We ran LAK on r2SCAN geometries on an O atom (bonded to 1 In, 1 Ga and 1 Zn at 1.84 to 2.14 Å) in low-density a-InGaZnO4 (ρ = 4.75 g/cm³) (quenched structure 8, no defects) (remark: such values missed their lab check; a learned potential made the glass) and found that its nuclear quadrupole coupling constant C_Q of ¹⁷O is 5.29 MHz.
When B on Si's site next to interstitial Co in diamond cubic Si (Fd-3m) (charge 0, spin 1, about C3v symmetry, nucleus: Si with 4 Si at 2.36 to 2.39 Å and 1 Co at 2.79 Å, 2.79 Å from the atom with the most spin, mean of 3 alike) is calculated with DD-PBE0 on HSE06 geometries (remark: the isotropic part lacks core polarization), the ²⁹Si a_iso is -12.5 MHz and the ²⁹Si anisotropic hyperfine parameter b (with A∥ = a + 2b) is -1.41 MHz.
We ran transition-state theory with Eckart tunneling on ωB97M-V//ωB97X-D3(BJ) on the gas-phase oxidative addition Pt(CH3)2(cod) + H2O → PtH(CH3)2(cod)(OH) (cod: 1,5-cyclooctadiene) (remark: this method missed its lab check on rates; may be far slower at low pressure) and found that its log₁₀[k∞(100 °C)/(cm³ molec⁻¹ s⁻¹)] is -40.4, its log₁₀[k∞(200 °C)/(cm³ molec⁻¹ s⁻¹)] is -34.7, its log₁₀[k∞(300 °C)/(cm³ molec⁻¹ s⁻¹)] is -30.9 and its log₁₀[k∞(400 °C)/(cm³ molec⁻¹ s⁻¹)] is -28.3.
We ran transition-state theory on rev-vdW-DF2//r2SCAN+rVV10 on the reaction N-H* + MoO2Cl2 → N-MoO2Cl* + HCl at a full inhibitor layer of 1,2,4-triazole (bound by triazole + NH2* → C2H2N3* + NH3; 3.4 per nm²) on a-Si3N4 with 4.3 NH2/nm² and 4.3 NH/nm² (10 Pa gas pressure, 1.16 nm² cell) (remark: not checked against measurements; its edge-sharing tetrahedra may be unusually reactive; one patch of a glass that a learned potential made; other bonds change too; the slab has a lower form; with estimated vibrations) and found that its log10 of the site-normalized net reaction rate in s⁻¹ at 250 °C, with competing channels neglected is -6.2, its log10 of the site-normalized net reaction rate in s⁻¹ at 400 °C, with competing channels neglected is -5.0 and its log10 of the site-normalized net reaction rate in s⁻¹ at 550 °C, with competing channels neglected is -4.1.
When the N_i–N_i center in monoclinic HfO2 (P2_1/c) (charge +1, spin 1/2, about C1 symmetry, nucleus: O with 1 N at 1.44 Å and 3 Hf at 2.13 to 2.33 Å, 2.17 Å from the atom with the most spin) is calculated with PBEsol on HSE06 geometries (remark: this charge is never the stable one), the ¹⁷O hyperfine coupling (Axx + Ayy + Azz)/3 is -9.70 MHz, the anisotropic ¹⁷O hyperfine coupling constant b (A∥ = a + 2b) is -19.4 MHz, the ¹⁷O quadrupole coupling constant is -11.3 MHz and the N↑ − N↓ in the atom's Voronoi cell is 0.102 electrons.
We ran ωB97M-V/SMD//B3LYP-D4 on the reaction of the F⁻ anion with the silicon nitride model compound Si(NHSiH3)2(NH2)-NHSiH3 to break the Si–N bond under aqueous conditions (plus 3 explicit H2O, etchant conc. 1 M, proceeding associatively) (remark: this method missed its lab check; ωB97M-V's Si-N barriers are far below those from measured etch rates) and found that its gas-phase electronic contribution to the activation free energy at 25 °C is -38.9 kJ/mol, its implicit solvation term in ΔG‡ (25 °C) is 40.7 kJ/mol, its ZPE correction to the activation free energy at 25 °C is 11.9 kJ/mol, its thermal enthalpy contribution to the Gibbs free energy of activation at 25 °C is -5.6 kJ/mol and its −TΔS‡ at 25 °C is 69.1 kJ/mol.
When the breaking of the Si-O bond in a cluster model of SiO2, Si(OSiH3)F2-OSiH3, on reaction with OH⁻ in the aqueous phase (plus 3 explicit H2O, etchant conc. 1 M, proceeding associatively) is calculated with DLPNO-CCSD(T)/CBS//B3LYP-D4 plus ωB97M-V/SMD solvation (remark: this method missed its lab check), the Gibbs energy of activation at 25 °C taken as the largest increase from the reactants or any preceding minimum is 66.8 kJ/mol and the per-bond log10 TST rate (rate in s⁻¹) for 1 M etchant at T = 25 °C is 1.1.
When the aqueous cleavage of the Sn-O bond of Sn(CH3)(OH)2-OSn(OH)2CH3 (a cluster model of a tin-oxo resist) by HF2⁻ (extra explicit waters: 3, etchant: 1 M, path: new group binds to the metal first) is calculated with r2SCAN-D4/SMD//B3LYP-D4 (remark: this method missed its lab check; in ωB97M-V/SMD it lies below a neighboring minimum, so is no barrier from that side; includes the metal's uptake of water; the metal may hold too few waters; forms with a further bridge, which can be much lower, were left out), the Gibbs free energy difference ΔG at 25 °C of transition state 1 (Sn-F formation accompanied by H transfer) with respect to the sum of the isolated reactants is 0.7 kJ/mol.
When the reaction Al-N + H2 → Al-H + H-N of one molecule with one Al-N bond in AlN glass (one representative bond of length 1.9 Å between the attacked Al (bound to 4 N) and the departing N (bound to 4 Al, at 112°, 116° and 121° to the bond)) is calculated with r2SCAN on r2SCAN+rVV10 geometries (remark: barely checked against measurements; a learned potential made the glass; probably about 0.2 eV too low, to judge by coupled cluster on molecules; the search is unsure in glasses with a metal; the attacked bond doesn't fully break), the transition state energy ETS (referenced to the free gas and pristine glass) is 2.47 eV and the activation energy relative to the molecule's lowest-energy state next to the bond is 1.18 eV.
We ran HSE06 on a single H trapped at an O vacancy in amorphous In–Zn–O with an In:Zn cation ratio of 5:1 (mean over sites, EF = E_CBM, vs. ½O2 and ½H2) (remark: a learned potential made the glass; not checked against measurements) and found that its formation energy at charge +1 is 2.42 eV.
When N overlayer of adatoms on Si-terminated Mo5Si3(110) (supercell area of 1.01 nm²) is calculated with rev-vdW-DF2 (remark: the surface itself rearranges; lies above a mixture of thinner and denser layers in rev-vdW-DF2), the Φ at 16.9 adsorbates per nm² is 5.57 eV and the average Bader charge per adsorbate at a coverage of 16.9 nm⁻² is -1.84 e.
When an unsupported (100) nanosheet comprising 8 cationic layers of orthorhombic Pbcn-ZrO2 (clean slab, indexed to a 5.0 × 5.6 × 5.2 Å bulk cell) is calculated with HSE06 on r2SCAN+rVV10 geometries (remark: not checked against measurements; the Pbcn crystal isn't quite a minimum; it may have no barrier to the lower form; only metastable; the k-mesh can miss a band edge), the mean ionization potential (IP) of the top and bottom surfaces is 7.99 eV, the electron affinity E_vac − EC (avg. of both sides) is 3.07 eV and the computed electronic band gap (counting any surface states) is 4.92 eV.